formula, space group, system, functional, remark, result
Cu₂InSi(001) slab, "P2₁/m, #11", film thickness 12.5 Å, N12, doubtful: it includes the strain energy of another functional's geometry, γ_surf 0.72 J m-2
CsRbSn4Br10, I422, -, TASK, -, electron effective mass 0.43 m_e
ordered W₀.₅Mo₀.₅Si(110) slab, "P4mm, #99", film thickness 8.9 Å, HSEsol, -, E_vac − EF 4.61 eV
Ti₃Ag₄, "I4/mmm, #139", "neutral Ag vacancy (next to 9 Ag and 5 Ti), simulation box of 35 atoms", optB88-vdW, -, density of electronic states g(E) within roughly 0.4 eV on either side of the Fermi level 0.722 states/eV per atom; degree of spin polarisation around EF 5.88 %; total spin moment per cell 3.612 μ_B; maximum site-projected spin moment 0.822 μ_B